DFT results

Calculations on a Ca–Sc defect pair (Ca<sub>Ga</sub>–Sc<sub>Ga</sub>) in wurtzite gallium mononitride (charge 0, spin 1/2, about C1 symmetry, nucleus: Ga with 4 N at 1.92 to 1.99 Å, 1.99 Å from the atom with the most spin) with PBEsol on HSE06 geometries (remark: the isotropic part lacks core polarization) yield a ⁶⁹Ga isotropic hyperfine coupling of -53.0 MHz and a ⁶⁹Ga anisotropic hyperfine parameter b (A∥ = a + 2b) of -2.04 MHz.

Calculations on a Be–Mg defect pair (Be<sub>Ga</sub>–Mg<sub>Ga</sub>) in beta-gallium sesquioxide (C2/m, No. 12) (charge -1, spin 1/2, on the Ga site with 4 O at a mean 1.84 Å and the Ga site with 6 O at a mean 2.00 Å, about C1 symmetry, nucleus: Ga with 4 O at 1.81 to 1.91 Å, 1.91 Å from the atom with the most spin) with r2SCAN on HSE06 geometries (remark: the isotropic part lacks core polarization; in a test radical the isotropic part was over 25% off the all-electron value) yield a ⁶⁹Ga isotropic hyperfine coupling of -80.8 MHz and a ⁶⁹Ga anisotropic hyperfine parameter b (A∥ = a + 2b) of -1.52 MHz.